When a V_O[0] center (next to 1 Au and 3 Sc) in Au₂InO₄Sc (P3̄m1) (supercell size: 32 atoms, reference: pure elements) is calculated with DFT-PBE, the formation enthalpy is 3.44 eV. We ran PBE0@PBE on an ultrathin sheet of Bi₂S₅Sb₂Se and found that its calculated band gap is 1.91 eV. We ran PW91 on the (110) surface of N₂ScY (P4/mmm) (4.7 Å thick film) and found that its calculated band gap is 0.38 eV. When N substituting for O in CaCl2-type GeO2 (Pnnm) (under -1% of biaxial strain in the (100) plane, 1 in 16) is calculated with DFT (LDA), the cell spin magnetic moment is 1 μB and the maximum spin magnetic moment on a single atom is 0.682 μB. When a (001) slab of CuNi₃Pt₂ (film thickness ca. 12 Å, Miller indices {101} in the underlying tetragonal lattice, Co substitution at the outermost Ni positions) is calculated with DFT (LDA), the E_vac − EF is 5.64 eV. We ran WC on the (0001) surface of Co₂Mn (P3̄m1) (5.9 Å thick film) (remark: doubtful) and found that its DOS within ~0.2 eV of EF is 1.552 states/eV per atom. We ran DFT (LDA) on the (10-10) surface of MgYGa (P-62m) (18.5 Å film) and found that its surface energy is 1.52 J/m^2. We ran PET-MAD-S 1.6 (machine-learned potential) on a Nb_Ta center in S₂Se₂TaW (P6̄m2) (1/4 substitution) (remark: doubtful: it includes the strain energy of another functional's geometry) and found that its substitution energy E_sub is -0.04 eV.